[r²SCAN] NaAu(SO4)2 [P2_1/c]: linear pressure coefficient of Eg = -11.8 meV/GPa, calculated hydrostatic deformation potential of the gap (dE_g/dlnV) = 0.29 eV, calculated direct band gap deformation potential ∂Eg,dir/∂ln V = 0.20 eV, bulk modulus −V(∂P/∂V) = 24.3 GPa
[r2SCAN+rVV10] Rb3As [P63/mmc]: linear pressure coefficient of Eg = 65.8 meV/GPa, calculated hydrostatic deformation potential of the gap (dE_g/dlnV) = -0.88 eV, calculated direct band gap deformation potential ∂Eg,dir/∂ln V = -1.34 eV, bulk modulus −V(∂P/∂V) = 13.3 GPa
[r²SCAN] Li2Sr4Al2Ta2ON8 [P2_1/c]: linear pressure coefficient of Eg = 48.3 meV/GPa, calculated hydrostatic deformation potential of the gap (dE_g/dlnV) = -3.95 eV, bulk modulus −V(∂P/∂V) = 81.9 GPa
[r²SCAN] TlPO3 [P2_1/c]: linear pressure coefficient of Eg = 19.7 meV/GPa, calculated hydrostatic deformation potential of the gap (dE_g/dlnV) = -0.56 eV, calculated direct band gap deformation potential ∂Eg,dir/∂ln V = -0.27 eV, bulk modulus −V(∂P/∂V) = 28.3 GPa